Calculated properties

crystal	space group	system	theory	remark	result
zircon-type hafnium silicate	-	La_Hf-N_O pair, lowest-energy structure taken separately for each charge	DD-r2SCAN	the pair may not be bound; not checked against measurements	relaxation volume of the defect with charge -1, electron chemical potential at the VBM 20.1 Å3; defect relaxation volume in charge state -1 at E_F = E_CBM 16.2 Å3
alpha-quartz SiO2	P3221	Mg on Si's site next to interstitial H, in its lowest form at each charge	hybrid DFT (HSE06)	not checked against measurements	relaxation volume of the defect with charge 0 29.4 Å3
α-calcium fluoride	-	Ni_Ca-V_Ca pair, at the energy minimum of the migration path	DFT (PBEsol)	a rival form or path lies close; not checked against measurements	relaxation volume of the defect with charge -2, electron chemical potential at the VBM 10.3 Å3; defect relaxation volume in charge state -2 at E_F = E_CBM -11.4 Å3
baddeleyite-type hafnium oxide	-	Si_Hf-Si_Hf pair, lowest-energy structure taken separately for each charge	DD-r2SCAN	not checked against measurements	relaxation volume of the defect with charge -2, electron chemical potential at the VBM 8.4 Å3; defect relaxation volume in charge state -2 at E_F = E_CBM 5.9 Å3; dE_f/dε_∥ ((001) biaxial strain, tension positive, charge state -2, E_F = E_VBM) 32 meV/%; strain derivative of the defect formation energy under uniaxial tension along [100], charge state -2, Fermi level at the VBM -131 meV/%
cubic scandium oxide	-	N_i, at the energy minimum of the migration path	DFT (PBEsol)	a rival form or path lies close; not checked against measurements	relaxation volume of the defect with charge +3, electron chemical potential at the VBM 12.9 Å3; defect relaxation volume in charge state +3 at E_F = E_CBM 15.8 Å3
β-Ga2O3	C2/m	Be on Ga's site next to interstitial Li, in its lowest form at each charge	hybrid DFT (HSE06)	not checked against measurements	relaxation volume of the defect with charge 0 0.9 Å3; formation energy sensitivity to equibiaxial tensile strain in the (001) plane for the defect with charge 0, ∂E_form/∂ε 7 meV/%; strain derivative of the defect formation energy under uniaxial tension along [100], charge state 0 -88 meV/%
4H-silicon carbide	P6_3mc	As_Si-N_C pair, lowest-energy structure taken separately for each charge	DD-r2SCAN	not checked against measurements	relaxation volume of the defect with charge +1, electron chemical potential at the VBM 3.0 Å3; defect relaxation volume in charge state +1 at E_F = E_CBM 3.5 Å3; dE_f/dε_∥ ((001) biaxial strain, tension positive, charge state +1, E_F = E_VBM) -157 meV/%; rate of change of the formation energy with uniaxial-stress tensile strain along [100], q = +1, Fermi energy at the valence band edge, lowest value over orientations -98 meV/%; max. dE_f/dε over orientations (uniaxial stress ∥ [100], tensile ε > 0, q = +1, E_F = E_VBM) 8 meV/%
C-type yttrium oxide	-	Al_Y-Si_Y pair, lowest-energy structure taken separately for each charge	DFT (r2SCAN)	not checked against measurements	relaxation volume of the defect with charge +1, electron chemical potential at the VBM -26.0 Å3; defect relaxation volume in charge state +1 at E_F = E_CBM -21.6 Å3; lowest (most negative or least positive) strain derivative of the formation energy among defect orientations, (001) biaxial tension, charge state +1, Fermi level at the valence band maximum 182 meV/%; upper bound over defect orientations of the formation energy change per unit tensile biaxial strain in the (001) plane, charge +1, Fermi level at VBM 348 meV/%; rate of change of the formation energy with uniaxial-stress tensile strain along [110], q = +1, Fermi energy at the valence band edge, lowest value over orientations 21 meV/%; max. dE_f/dε over orientations (uniaxial stress ∥ [110], tensile ε > 0, q = +1, E_F = E_VBM) 185 meV/%
cubic boron arsenide	F-43m	Hf_i, at the energy minimum of the migration path	hybrid DFT (HSE06)	not checked against measurements	relaxation volume of the defect with charge +2, electron chemical potential at the VBM 27.5 Å3; defect relaxation volume in charge state +2 at E_F = E_CBM 25.4 Å3
θ-alumina	C2/m	S_O-V_O pair, at the energy minimum of the migration path	DFT (PBEsol)	not checked against measurements	relaxation volume of the defect with charge 0 7.4 Å3
zinc-blende indium phosphide	F-43m	Hg_In, lowest-energy structure taken separately for each charge	DFT (r2SCAN)	-	relaxation volume of the defect with charge -1, electron chemical potential at the VBM -1.1 Å3; defect relaxation volume in charge state -1 at E_F = E_CBM -14.7 Å3; dE_f/dε_∥ ((001) biaxial strain, tension positive, charge state -1, E_F = E_VBM) 4 meV/%; strain derivative of the defect formation energy under uniaxial tension along [110], charge state -1, Fermi level at the VBM 2 meV/%
wurtzite zinc oxide	P6_3mc	N_O-S_O pair, lowest-energy structure taken separately for each charge	hybrid DFT (HSE06)	not checked against measurements	relaxation volume of the defect with charge -1, electron chemical potential at the VBM 13.1 Å3; defect relaxation volume in charge state -1 at E_F = E_CBM 10.5 Å3; dE_f/dε_∥ ((001) biaxial strain, tension positive, charge state -1, E_F = E_VBM) -114 meV/%; rate of change of the formation energy with uniaxial-stress tensile strain along [100], q = -1, Fermi energy at the valence band edge, lowest value over orientations -39 meV/%; max. dE_f/dε over orientations (uniaxial stress ∥ [100], tensile ε > 0, q = -1, E_F = E_VBM) -28 meV/%